DFT results

r2SCAN gives La3Zr5Ta2 (P4/mmm, tetragonal) a density of 7.97 g/cm3, an energy relative to competing phases of 157 meV/atom, a cohesive energy per atom of 5.46 eV per atom and a density of states at the Fermi level of 1.41 per eV per atom.
r²SCAN+U gives Nb2VO5 (Pca21, orthorhombic) a calculated direct band gap of 0.34 eV.